DFT results

r2SCAN predicts that Nb replacing vanadium (Nb(V)) (site 2 of 2) in V₄MoRh₅ intermetallic (P4/mmm, no. 123) (12.5% Nb doping) has a density of states within about 0.4 eV of the Fermi energy of 0.958 states/eV per atom.
PBEsol predicts that a neutral Pd-on-Si antisite defect (PdSi) (site 1 of 3) in strontium platinum palladium silicide Sr₂Pt₃PdSi₄ (P4̄m2, no. 115) (30 atoms per supercell) has a density of states within about 0.4 eV of the Fermi energy of 0.510 states/eV per atom.
PBEsol gives ScNiLiAl intermetallic (Imm2, no. 44) a density of states within about 0.4 eV of the Fermi energy of 0.769 states/eV per atom, a G_VRH of 52.39 GPa, an aggregate Young's modulus Y (VRH) of 132.7 GPa, a VRH Poisson's ratio of 0.267, a polycrystalline longitudinal sound velocity of 6.420 km s⁻¹ and a polycrystalline transverse sound velocity of 3.622 km s⁻¹.
SOGGA gives Cu replacing Ag (CuAg) (12-fold site) in Sr₂Pt₅Ag₅ intermetallic (Pmmm, no. 47) (1 of 10 replaced) a density of states within about 0.4 eV of the Fermi energy of 0.418 states/eV per atom.
vdW-DF-cx predicts that a neutral missing Rh atom (VRh) (8-fold site) in Rh₃CuAl₂ intermetallic (P4/mmm, no. 123) (24 atoms per supercell) has a density of states within about 0.4 eV of the Fermi energy of 0.507 states/eV per atom.
SCAN predicts that a neutral Ni-on-Ag antisite defect (NiAg) in Ni₂AgAl₃ intermetallic (P3m1, no. 156) (24 atoms per supercell) has a density of states within about 0.4 eV of the Fermi energy of 0.492 states/eV per atom.
LDA predicts that Bi at the Al position (site 1 of 2) in Al<sub>4</sub>Zr<sub>2</sub>C<sub>5</sub> (R-3m) (1 out of 12) has a density of states within about 0.4 eV of the Fermi energy of 0.086 states/eV per atom.
r2SCAN predicts that Ti replacing Ta (TiTa) in TaNb₄ intermetallic (I4/m, no. 87) (1 of 5 replaced) has a density of states within about 0.4 eV of the Fermi energy of 1.369 states/eV per atom.
PBEsol gives the hafnium titanium tantalum nitride Hf₂TiTaN (P4/mmm, no. 123) a density of states within about 0.4 eV of the Fermi energy of 0.737 states/eV per atom.
PBEsol gives a neutral missing Ni atom (VNi) (site 5 of 5) in PtPd₂Ni₅ intermetallic (Pmm2, no. 25) (32 atoms per supercell) a density of states within about 0.4 eV of the Fermi energy of 1.490 states/eV per atom, a DOS spin polarization near EF of -51.29 %, a net spin magnetisation per cell of 17.32 Bohr magnetons and a largest single-site spin moment (m_max) of 0.807 Bohr magnetons.
r2SCAN predicts that the nickel aluminum gallium arsenide Ni₁₀AlGaAs₂ (I4/mmm, no. 139) has a density of states within about 0.4 eV of the Fermi energy of 0.396 states/eV per atom and an excess enthalpy over a mechanical mixture of P4/mmm Ni₅GaAs and P4/mmm Ni₅AlAs of 0.880 meV atom⁻¹.
HSE12s gives Bi replacing Se (BiSe) (site 1 of 4) in HfSeTe (P3m1, no. 156) (1 of 16 replaced) a density of states within about 0.4 eV of the Fermi energy of 0.157 states/eV per atom.
optB88-vdW predicts that Sb replacing P (SbP) (next to 3 Mo and 3 Ta) in tantalum niobium molybdenum phosphide TaNbMo₄P₆ (P6̄m2, no. 187) (1 of 18 replaced) has a density of states within about 0.4 eV of the Fermi energy of 0.464 states/eV per atom.
r2SCAN gives Ga replacing Fe (GaFe) in cubic BaFeO₃ (Pm3̄m, no. 221) (1 of 7 replaced) a density of states within about 0.4 eV of the Fermi energy of 0.198 states/eV per atom, a DOS spin polarization near EF of 3.46 %, a net spin magnetisation per cell of 23.02 Bohr magnetons and a largest single-site spin moment (m_max) of 3.146 Bohr magnetons.
M06-SX predicts that a neutral missing Te atom (VTe) (4-fold site) in Sc₄SbTe₄ (C2/m, no. 12) (27 atoms per supercell) has a density of states within about 0.4 eV of the Fermi energy of 0.315 states/eV per atom.
HSE06 gives Y replacing Sr (YSr) in Ba₅Sr₄Ca₄ intermetallic (P1̄, no. 2) (1 of 8 replaced) a density of states within about 0.4 eV of the Fermi energy of 1.173 states/eV per atom.
HSE06 predicts that Al replacing Sn (AlSn) (next to 2 Ag, 6 Cu and 4 Ni) in Ni₄AgCu₄Sn₃ intermetallic (Cm, no. 8) (1 of 9 replaced) has a density of states within about 0.4 eV of the Fermi energy of 0.319 states/eV per atom.
optB88-vdW gives Cd replacing Pd (CdPd) (site 2 of 3) in SrPd₁₂ intermetallic (Immm, no. 71) (1 of 24 replaced) a density of states within about 0.4 eV of the Fermi energy of 1.237 states/eV per atom.
OFR2 predicts that the calcium lanthanum selenide Ca₃La₅Se₈ (R3̄m, no. 166) has a density of states within about 0.4 eV of the Fermi energy of 0.496 states/eV per atom.
PBEsol predicts that As replacing Sn (AsSn) in ZrCuSn intermetallic (P6̄m2, no. 187) (1 of 12 replaced) has a density of states within about 0.4 eV of the Fermi energy of 0.444 states/eV per atom.
r²SCAN+rVV10 predicts that Ni replacing Pt (Ni(Pt)) (site 1 of 5) in VPt₁₄Zn intermetallic (P4/mmm, no. 123) (1 of 28 replaced) has a density of states within about 0.4 eV of the Fermi energy of 1.010 states/eV per atom, a DOS spin polarization near EF of -0.05 %, a net spin magnetisation per cell of 2.642 Bohr magnetons and a largest single-site spin moment (m_max) of 1.051 Bohr magnetons.
optB86b-vdW predicts that Ba3AlO5 (I4/mcm) has a density of states within about 0.4 eV of the Fermi energy of 0.844 states/eV per atom.
PBEsol gives the copper hafnium phosphide CuHfP₂ (P4/nmm, no. 129) a density of states within about 0.4 eV of the Fermi energy of 0.290 states/eV per atom.
HSE06 predicts that Hf replacing La (HfLa) (site 2 of 2) in La₆RuIr₂Rh intermetallic (R3, no. 146) (1 of 18 replaced) has a density of states within about 0.4 eV of the Fermi energy of 0.467 states/eV per atom.